- monoclinic HfO₂ (P2₁/c, monoclinic), (Ca(Hf)–Hᵢ) defect complex, total magnetic moment 0 μB for q = +1 and 1 μB for q = 0, metastable configuration at q = 0: HISS (remark: one charge is never the lowest (negative U)) configuration-coordinate difference ΔQ between the q = +1 and q = 0 equilibrium geometries 6.64 amu^½ Å, peak atomic displacement for the +1/0 charge-state pair 0.99 Å
- single Al adatom at an A step (with a square microfacet) of Os(0001): transition-state theory on r²SCAN+rVV10 (remark: this method missed its lab check on barriers; only a scale, as the barrier is under 3 kT) hop frequency per pathway for crossing the descending step at 400 °C 3e+11 s⁻¹
- AlN (P6₃mc, hexagonal), carbon interstitial at an a-type edge dislocation threading along [0001], Burgers vector 1/3⟨11-20⟩, line along [0001], glide plane (1-100), core structure: 4 ring, one defect per 10.0 Å of line: DFT-r2SCAN nearest-neighbor distance of C in bulk, q = 0 1.31 Å, Löwdin charge of C in the bulk, charge state 0 -0.50 e, local magnetic moment of C in the bulk host, charge state 0 (Hirshfeld partitioning) 0.67 μB, relaxation volume in the bulk, charge state 0 13.1 Å^3
- α-quartz SiO2(10-10) with 7.6 vicinal silanols per nm², after replacing 2.3 OH per nm² by Cl, 1.31 nm² surface cell: r²SCAN+rVV10 surface-modification-induced change in vacuum level relative to the electrostatic potential at the slab center -0.18 eV
- rutile SnO2 (P42/mnm), Co on Sn's site, charge -1, spin 2, about D2h symmetry, nucleus: Co with 6 O at 2.01 to 2.04 Å, part of the defect and with the most spin: PBEsol on HSE06 geometries (remark: transition-metal guests' couplings missed their lab check; the orbital term is left out, and may be large) one-third of the trace of the ⁵⁹Co hyperfine tensor -132 MHz, ⁵⁹Co anisotropic HFCC T (A∥ = a_iso + 2T) 40.3 MHz
- P21/c monoclinic phase of HfO₂ with Sr dopants on 3.12% of cation sites and W co-dopants on 3.12%, 0 GPa, Hf₃₀SrWO₆₄ quasirandom supercell, single configuration: DFT (LDA) (remark: not checked against measurements) theoretical VBM–CBM gap (counting any defect levels) 2.30 eV
- wet-etch step in which H₃PO₄ in water breaks the Si-O bond of the SiGe cluster model SiH₂(GeH₃)-OH, 3 extra explicit H2O, [etchant] = 1 M, direct route, no adduct: PBE0-D3(BJ)/SMD//B3LYP-D4 (remark: this method missed its lab check) ΔG‡(25 °C, largest rise from reactants or any earlier minimum) 63.4 kJ mol⁻¹, log10 of the Eyring rate constant per bond (s⁻¹) at 25 °C and 1 M etchant 1.7
- a 5-atom Mo cluster on bare monoclinic WO3(001), lowest form found, unreacted with the surface: rev-vdW-DF2 (remark: the same calculation in r2SCAN+rVV10 missed its lab check; includes a change of depth between the clusters; rests on an intact structure that is metastable against reacting with the surface) E_3 + E_2 − EN (adsorbed clusters, N the total number of atoms) 0.39 eV
- RuCl₄ + H₂O₂ → Ru(OOH)Cl₃ + HCl protolysis transition state in the gas phase, on the singlet surface: ωB97X-D3(BJ) (remark: spin-contaminated) imaginary-mode wavenumber (magnitude) 910 1/cm, q_Hirshfeld (first reactant fragment) -0.14 e, absolute net spin population of the first-reactant fragment 0.00
- HI* → H* + I* on Si-terminated tetragonal WSi₂(112) with 14.5 preadsorbed O atoms per nm², surface cell area 1.24 nm²: RPBE//rev-vdW-DF2 (remark: the surface itself rearranges; the layer has a lower arrangement that the search missed; the barrier may be too high, as the path starts above the reactants' lowest state; the layer rearranges into a higher form than its reference, and a lower one may exist; may include a further rebuilding of the surface; the reactant is unbound in this method, so this means little) forward activation barrier from the adsorbed reactant 2.19 eV
- Hf monomer on W(211): transition-state theory on RPBE with PBEsol's prefactor (remark: the same calculation in r2SCAN+rVV10 missed its lab check on barriers; the prefactor is assumed, and may be tenfold off) adatom-surface atom exchange rate per path at 25 °C 2.9e-24 s⁻¹, adatom-surface atom exchange rate per path at 100 °C 4.6e-17 s⁻¹, adatom-surface atom exchange rate per path at 250 °C 7.4e-09 s⁻¹, adatom-surface atom exchange rate per path at 400 °C 0.00026 s⁻¹
- amorphous In-Zn oxide (In:Zn = 2:1), O atom (bonded to 3 In and 1 Zn; 3.96 Å from the defect) at an O vacancy (charge +2; the missing O was bonded to 3 In and 1 Zn; nearest metals In at 2.3 Å, In at 2.5 Å, In at 2.6 Å, In at 2.8 Å and Zn at 2.9 Å): HSE06 on r²SCAN geometries (remark: such values missed their lab check; a learned potential made the glass; includes a lasting rearrangement of the glass) ¹⁷O QCC (C_Q) 3.37 MHz
- an In vacancy with added 2 H near the interface of amorphous HfO2 on amorphous In2O3, 0.8 Å into the amorphous In2O3 from interface 1: DFT-HSE06 (remark: one site in one model; not checked against measurements) binding energy (positive if bound) relative to 2 separate atoms of interstitial H 4.9 Å into the amorphous In₂O₃, Fermi level at the CBM of amorphous In₂O₃ 0.43 eV
- diffusion of the pair of substitutional S and a vacancy on Ir sites in bulk CsCl-type IrAl: RPBE (remark: not checked against measurements) activation energy for migration 4.12 eV
- amorphous indium gallium zinc oxide with an atomic ratio of In:Ga:Zn = 5:1:3, O atom (bonded to 3 In and 1 Zn; 3.09 Å from the defect) at interstitial H (charge -1; as H on metal; nearest metals Zn at 1.7 Å, Zn at 1.9 Å, In at 2.3 Å, Ga at 2.4 Å and Zn at 3.1 Å): LAK on r²SCAN geometries (remark: such values missed their lab check; a learned potential made the glass; usually not the lowest form at this charge) ¹⁷O QCC (C_Q) 1.67 MHz
- ScAl (Pm3̄m, cubic), freestanding (111) thin film (t = 1.85 nm), 19 atomic planes, both outermost planes Al, [12̄1] transport at 300 K: DFT-r2SCAN (remark: not checked against measurements) conductance per unit width in the ballistic limit (Fermi energy shifted by -0.2 eV) 6.22 G₀/nm, conductance per unit width in the ballistic limit (Fermi energy shifted by -0.1 eV) 6.16 G₀/nm, conductance per unit width in the ballistic limit (Fermi energy shifted by +0.1 eV) 4.50 G₀/nm, conductance per unit width in the ballistic limit (Fermi energy shifted by +0.2 eV) 5.45 G₀/nm
- adsorbed Ir(CH₂CCH₂)(CO)₃ on Ir(111) with preadsorbed CH₃C at 6.2 per nm², surface cell area 1.61 nm²: rev-vdW-DF2 (remark: this method missed its lab check on clean surfaces; an adsorbed state may be short-lived) formation energy taking Ir(s), CH₄(g), H₂O(g) and H₂(g) as the reference states 8.08 eV, change in adsorbate binding energy from the clean surface (positive = weakened, negative = strengthened) 2.07 eV
- Bi on Ta's site in amorphous Ta4N, mean over sites: PBEsol on r²SCAN geometries (remark: not checked against measurements; a learned potential made the glass) substitution energy relative to bulk Bi and bulk Ta 2.01 eV
- IrSi (Pnma, orthorhombic), Au diffusion via vacancies, Ir sublattice, paired with V_Ir, lattice parameters b < a < c: RPBE on r²SCAN geometries (remark: not checked against measurements) impurity–vacancy binding energy (positive if attractive) 0.04 eV
- ZnF₂ (110) with one ZnF₂ unit added, reaction Zn* + 2 F* + SiBr4(g) → ZnFBr(g) + SiFBr3(g) at the added Zn atom (originally bonded to 5 F), 1.65 nm² surface cell: HSE06-D3(BJ)//r²SCAN+rVV10 (remark: r2SCAN+rVV10 missed its lab check on which materials etch) energy of the overall reaction per atom removed 0.83 eV
- vacuum-separated Hf₀.₅Zr₀.₅O₂ (001) slab containing 6 cation planes and constructed from the non-centrosymmetric orthorhombic structure (space group Pca2_1), polar axis ∥ c, Hf–Zr alternating planes, 1×2 cell, 2(OH⁻ on +P face + H⁺ on −P face), 1 Ca on Hf and 1 V_O per 53 Å² cell, dopants at the −P surface, in its outermost cation layer: one-shot HSE06 on r²SCAN+rVV10 orbitals and geometries (remark: not checked against measurements; sensitive to the arrangement of H; the k-mesh can miss a band edge) IE (positive polar face) 7.45 eV, ionization energy (IE) at the face with negative polarization charge 7.30 eV, electron affinity E_vac − EC on the side with positive bound polarization charge 2.20 eV, electron affinity of the negative polar surface 2.05 eV, theoretical VBM–CBM gap (counting any surface states) 5.25 eV
- reaction cyclo[CH₂CH₂CH₂CH₂CH₂]* → cyclo[CH₂CH₂CH₂CH₂CH]* + H* on Si/Ti-terminated C54-TiSi₂(131) (axes a < b < c): harmonic transition-state theory on optB88-vdW//rev-vdW-DF2 (remark: the same calculation in rev-vdW-DF2 missed its lab check on barriers) decadic logarithm of the forward rate coefficient in s⁻¹ at 200 °C 5.6, decadic logarithm of the forward rate coefficient in s⁻¹ at 300 °C 6.8, decadic logarithm of the forward rate coefficient in s⁻¹ at 400 °C 7.6, log10 of the reverse rate coefficient in s⁻¹ per surface site at 300 °C, for unit coverages of the reacting species 8.5, common logarithm of the reaction probability per molecule striking the surface from the gas at 300 °C -3.1
- SiO₂ on Si₀.₅Ge₀.₅(001) strained to the silicon lattice, Si dangling bond (backed by two Si and one Ge, a centre of the Pb family) near the interface, 0.9 Å into the Si0.5Ge0.5 from interface 1, total charge 0, reaction: Si-H + HF → Si-F + H2: r²SCAN+rVV10 + transition-state theory with a kT/h prefactor (remark: one path at one site in one model; not checked against measurements) log10 of the forward rate constant (s⁻¹) from the ZPE-corrected barrier at 125 °C -4.6, log10 of the forward rate constant (s⁻¹) from the ZPE-corrected barrier at 400 °C 2.8
- amorphous In-Ga-Zn oxide (In:Ga:Zn = 5:1:6), O atom (bonded to 1 Ga and 2 Zn; 3.09 Å from the defect) at an O vacancy (charge +2; the missing O was bonded to 3 In and 1 Ga; nearest metals In at 2.4 Å, In at 2.5 Å, Ga at 2.6 Å, In at 2.8 Å and Zn at 3.4 Å): HSE06 on r²SCAN geometries (remark: such values missed their lab check; a learned potential made the glass) ¹⁷O QCC (C_Q) 5.51 MHz